Computed values

CdMgGa4O8 (space group F-43m)
functional: GFN1-xTB (tight binding)
V/N: 11.6 A^3/atom

FeB-type YCu
functional: MACE-MPA-0 (machine-learned potential)
V/N: 21.9 A^3/atom

WTa (space group Cmmm)
functional: EAM (force field)
V/N: 16.8 A^3/atom

Fe3Pt2Ni3 (space group P4mm)
functional: LDA
V/N: 11.7 A^3/atom